Simulation summary

r²SCAN gives Mg on Zn's site in ZnTe (space group F-43m) (neutral) a Mg–Te interatomic distance (4 closest Te neighbours) of 2.76 Å and a k$_{stretch}$(Mg–Te) for the 4 nearest Te atoms of 3.8 eV/Å².

r2SCAN+rVV10 gives the reaction 1/2 H2(g) → H(surface) on Si(111), with one H on each top Si atom, after adsorbing 5.2 H per nm² (1.15 nm² cell) (remark: this method missed its lab check on metals; a rebuilt layer, which a real surface needn't reach) an average ΔE of reaction over the coverage range from 3.5 per nm² to the present coverage of -0.08 eV.

ωB97M-V//ωB97X-D3(BJ) predicts that gaseous VEt3 (name: triethylvanadium) (remark: not checked against measurements) has an adiabatic electron affinity EA_ad (anion undergoes rearrangement) of 0.86 eV.

PBE0-D3(BJ)/SMD//B3LYP-D4 gives the aqueous cleavage of the Si-O bond of SiF3-OSiH3 (a cluster model of SiO2) by acid hydrolysis with H3O⁺ (no further explicit waters, etchant at 1 mol/L, associative path) (remark: this method missed its lab check; a structure keeps a stray imaginary mode; with so few waters the separated reactants lie too high, so the etchant seems too reactive) a ΔG$_{RC}$ relative to isolated reactants (T = 25 °C) of 27.0 kJ mol⁻¹.

r2SCAN+rVV10 predicts that a top Ba atom (originally bonded to 7 F) carrying 1 H (the surface has 1 F fewer) on (111) facet of BaF$_{2}$ (1.48 nm^2 surface supercell) has a Ba Bader charge of 1.68 e, an outward shift of the Ba atom of 0.00 Å, a minimum Ba-surface bond length of 2.63 Å and a number of surface bonds retained by the Ba atom of 6.

LAK + defect scattering theory predicts that interstitial O in Cu2Al3 (space group P-3m1) (having pushed one Cu off its site) (remark: not checked against measurements; less reliable, as a host atom has left its site; another form has nearly the same energy) has a Tr(Δρ$_{0}$)/(3c) (c → 0) of 27.1 μΩ cm per at.%.

B3LYP-D4/C-PCM gives the intermediate in the aqueous cleavage of the Si-O bond of Si(CH3)2-O in the ring Si(CH3)2O(SiH2O)3 (a cluster model of a low-k organosilicate) by HF2⁻ (3 further explicit waters, etchant at 1 mol/L, associative path; at this point: adduct) a Si–O_LG distance (LG: leaving group) of 1.772 Å, a Si-F bond length (entering group) of 1.984 Å and a ∠(new bond, bond to LG) of 176 deg.

HISS predicts that a single F-for-O substitution in an amorphous oxide with cation composition In:Ga:Zn = 10:1:1 (remark: a learned potential made the glass; not checked against measurements; a lower hop is often missed; one hop doesn't show how mobile it is; the sites that gave a value needn't be typical) has a σ over sites of the minimum single-hop migration barrier, F at q = +1 of 0.50 eV.

ωB97M-V//r2SCAN+rVV10 predicts that ZrCl$_{4}$ adsorbed on fluorinated hexagonal La$_{2}$O$_{3}$(0001) with 15.0 F per nm² (undissociated, 0.83 molecules/nm²) (remark: not checked against measurements; one of several forms of this termination; the surface is metastable, as it has a lower form; a bond of the surface opens) has an adsorption energy E$_{ads}$ (negative = exothermic) of -1.91 eV.

RPBE//rev-vdW-DF2 predicts that the AlCl2I* → AlCl2* + I* step on the (101) face of Al/Cu-terminated θ-CuAl2 has an E$_{TS}$ − E$_{IS}$, with the adsorbed reactant as initial state of 0.09 eV and a transition-state energy relative to the gas-phase reactant of -0.74 eV.

rev-vdW-DF2 predicts that atomic I adsorbed on Ru(0001) precovered with 1.3 cod per nm² (1.59 nm² cell, cod: 1,5-cyclooctadiene) has a minimum bond length from adsorbed-species iodine to surface ruthenium of 2.73 Å.

ωB97M-V//ωB97X-D3(BJ) predicts that the gas-phase reaction GeH$_{4}$ + HBr → GeH$_{3}$Br + H$_{2}$ has an Eckart tunneling correction factor for the highest transition state at 100 °C of 1.8, an Eckart tunneling correction factor for the highest transition state at 200 °C of 1.4, an Eckart tunneling correction factor for the highest transition state at 300 °C of 1.3 and an Eckart tunneling correction factor for the highest transition state at 400 °C of 1.2.

r²SCAN predicts that substitutional scandium on the silicon site in 3C-SiC (minimum-energy configuration at every charge state) (remark: not checked against measurements) has a defect relaxation volume in charge state -1 at E$_{F}$ = E$_{VBM}$ of 10.0 Å3, a V$_{rel}$ (q = -1, E$_{F}$ = CBM) of 10.5 Å3, a strain derivative of the defect formation energy, dE_f/dε, for biaxial tension in the (001) plane, q = -1, E$_{F}$ at the VBM of -191 meV/% and a rate of change of formation energy with axial tensile strain, stress applied along [110] only, charge -1, electron chemical potential at the valence band maximum of -102 meV/%.

DD-r2SCAN gives substitutional arsenic on the oxygen site in corundum (Al$_{2}$O$_{3}$) (total magnetization (μB): 0 for q = +3, 1 for q = +2, metastable minimum for q = +3) (remark: it has rearranged away from the named sites; one charge is never the lowest (negative U)) a transition level ε(3+/2+) measured from the VBM of 3.99 eV and a transition level ε(3+/2+) measured down from the CBM of 6.16 eV.

RPBE//rev-vdW-DF2 gives the reaction Al(dmap)I* → Al(dmap)* + I* on Al-terminated Ni2Al3(10-11) (dmap: 1-dimethylamino-2-propoxide) an E$_{TS}$ − E$_{IS}$, with the adsorbed reactant as initial state of 0.26 eV.

r2SCAN+rVV10 predicts that the etch step (*N)2(*NH)Zr(NH2) + HF(g) + H2O(g) → (*N)2(*NH)ZrF + H2O(g) + NH3(g) (HF replacing NH2, with H2O as the proton's relay; Zr in place of the reacting Si atom; the site also has a dative bond to *NH) on β-Si3N4(0001) with 6.0 NH2 and 6.0 NH per nm² (1.50 nm² cell) (remark: not checked against measurements; a proton is already shared or passed in the adsorbed state) has an E$_{coads}$ (both molecules before reaction, negative when bound) of -1.53 eV.

transition-state theory on rev-vdW-DF2//r2SCAN+rVV10 gives the reaction O-Ta(NMe2)4* + O3 → O-Ta(NMe2)3(NMeCH2-OOOH)* (oxidant's insertion; following O-H* + Ta(NMe2)5 → O-Ta(NMe2)4* + HNMe2; the grafted Ta is bonded to one O of the surface) on α-cristobalite SiO2(101) with 4.9 single silanols per nm² (1.63 nm² cell) (remark: not checked against measurements; a higher saddle may lie on the way; a spin crossing wasn't calculated; an electron probably moves on adsorption; its electronic state is in doubt; one determinant describes ozone poorly; the surface has already gained unpaired spins; this method's largest rise lies between other states) a log10 of the rate coefficient in s⁻¹ for crossing the barrier out of the adsorbed state at 100 °C of 7.5, a log10 of the rate coefficient in s⁻¹ for crossing the barrier out of the adsorbed state at 200 °C of 8.4, a log10 of the rate coefficient in s⁻¹ for crossing the barrier out of the adsorbed state at 300 °C of 9.0 and a log10 of the rate coefficient in s⁻¹ for crossing the barrier out of the adsorbed state at 400 °C of 9.4.

LAK on r2SCAN geometries gives an O atom (bonded to 3 Ga; 3.84 Å from the defect) at interstitial H (charge +1; as a hydroxyl; nearest metals Ga at 2.4 Å, Ga at 2.4 Å, Ga at 2.6 Å, Ga at 2.7 Å and Ga at 3.4 Å) in a-Ga$_{2}$O$_{3}$ (remark: such values missed their lab check; a learned potential made the glass) a ¹⁷O QCC (C_Q) of 5.77 MHz.

rev-vdW-DF2//r2SCAN+rVV10 gives the etch step H2O2(g) → H2O (near the surface, with no covalent bond to it) + O (on a further Si and a further Si), with the surface's Si-Si parted (the first reaction of H2O2 near the Si-Ge back bond of (*Ge)2(*GeH)SiH) on Si0.5Ge0.5(100)-(2×1), with one H on each dimer atom (near the site: one Ge that starts bonded to Si at 2.39, Si at 2.40, Si at 2.44 and Ge at 2.45 Å, 1.22 nm² cell) (remark: not checked against measurements; one random arrangement of the alloy) a pre-reaction adsorption energy (negative = favorable) of -0.28 eV and a product energy minus the sum of the isolated reactant energies of -4.66 eV.

PBE0-D3(BJ)//ωB97X-D3(BJ) predicts that the gas-phase dissociation LaEt2(OH) → LaEt2 + OH (remark: not checked against measurements) has a bond dissociation energy at 0 K of 5.18 eV.

dielectric-dependent r2SCAN hybrid on r2SCAN geometries gives gallium on the aluminum sublattice at the Al-core 90° Shockley partial dislocation in cubic AlSb (space group F$\bar{4}$3m) (Burgers vector 1/6⟨112⟩, line along ⟨110⟩, glide plane (111), core structure: glide set, with the double-period reconstruction, one defect per 17.5 Å of line) (remark: the same calculation in r2SCAN missed its lab check in Si) a segregation energy to the dislocation for charge state 0, sign chosen so that positive means attraction of 0.22 eV.

transition-state theory with Eckart tunneling on ωB97M-V//ωB97X-D3(BJ) gives the gas-phase protolysis Nb((CH3)3CN)(N(CH3)2)3 + (CH3)2NNH2 → Nb(CH3N(CH3)NH)((CH3)3CN)(N(CH3)2)2 + HN(CH3)2 (remark: this method missed its lab check on rates) a log10 of the ratio of reaction rate to collision rate at 100 °C in the high-pressure limit of -9.7, a log10 of the ratio of reaction rate to collision rate at 200 °C in the high-pressure limit of -9.3, a log10 of the ratio of reaction rate to collision rate at 300 °C in the high-pressure limit of -8.9 and a log10 of the ratio of reaction rate to collision rate at 400 °C in the high-pressure limit of -8.6.

r2SCAN+rVV10 predicts that the Wulff shape of wurtzite (P63mc) GaN (with water at a chemical potential of -1.0 eV from a free molecule's energy at 0 K, built from the faces (0001), (10-10), (11-20)) (remark: not checked against measurements) has a (10$\bar{1}$0) facet area fraction of 17 %, a (0001) facet area fraction of 20 % and a (11$\bar{2}$0) facet area fraction of 63 %.

RPBE ΔSCF on r2SCAN+rVV10 geometries predicts that a surface Ti atom (bonded to 12 Ti, and to W of the adsorbate; 0.6 Å below the adsorbate-free surface's top heavy atom) beside the adsorbed product of the step WCl5 → WCl4* + Cl* on bare Ti(0001) (coverage 0.84 per nm²) (remark: its lab check passed, but had no case like this; the product may have lower forms) has a Ti 2p3/2 binding energy (referenced to the Fermi level, calibrated to one measured line) of 453.09 eV and a Ti 2p3/2 CLS relative to the substrate component of -0.64 eV.